Simulation summary

Task: estimate the HSE06 + spin-orbit coupling result for the interface of In$_{0.1875}$Ga$_{0.8125}$As$_{0.625}$Sb$_{0.375}$ with In$_{0.6875}$Al$_{0.3125}$As$_{0.4375}$Sb$_{0.5625}$ on InAs(001).
Answer: electron barrier from the first layer into the second 0.371 eV, hole barrier from the first layer into the second 0.065 eV, calculated first layer's gap 0.190 eV and calculated second layer's gap 0.626 eV

Q: What does r²SCAN give for crystalline Ru$_3$W on top of a-Al$_2$O$_3$, interfacial oxygen 2 nm⁻² (remark: a learned potential made the glass; this method failed its lab check)?
A: The effective work function is 4.739 eV.

Task: estimate the r²SCAN+rVV10 result for SnTe(100) with a CaBr$_2$(010) overlayer.
Answer: work of separation 0.29 J/m², shortest distance across 2.98 Å and interface dipole 0.97 eV

Task: estimate the r²SCAN with HSE06 band edges result for a LaSi/Si(110) Schottky junction, with interfacial Zr (remark: this method failed its lab check).
Answer: electron barrier 0.39 eV and hole barrier 0.73 eV